Simulation summary

When the aqueous oxidation of the Ge-Si bond of GeH(SiH3)(OH)-SiH3 (a cluster model of SiGe) by peracetic acid with HF (3 further explicit waters, etchant at 1 mol/L, its parts already together, an alternative to the lowest path found, multistep oxidation) is calculated with ωB97M-V/C-PCM//B3LYP-D4 (remark: this method missed its lab check; ωB97M-V's barriers for Ge and SiGe are far above those from measured etch rates), the Gibbs energy barrier at 25 °C (largest rise from the reactants or any minimum reached first) is 83.5 kJ/mol.